With HSE06-D3(BJ)//r²SCAN+rVV10, we obtain for the reaction O-H* + Mo(NtBu)2(NMe2)2 → O-Mo(NtBu)2(NMe2)* + HNMe2 (Mo(NtBu)2(NMe2)2 = bis(tert-butylimido)bis(dimethylamido)molybdenum) at a full inhibitor layer of (dimethylamino)trimethylsilane (bound by SiMe3(NMe2) + H* → SiC3H9* + C2H7N; 2.8 per nm²), less one molecule per cell, on amorphous SiO2 with 4.1 OH per nm² (1.45 nm² cell) (remark: not checked against measurements; one patch of a glass that a learned potential made; the slab has a lower form) a transition-state energy (relative to the separated reactants) of -0.65 eV, an activation barrier (from the adsorbed state) of 0.19 eV, a reaction energy (from the separated reactants to the adsorbed products) of -1.25 eV and a reaction energy (from the separated reactants to the separated products) of -0.79 eV.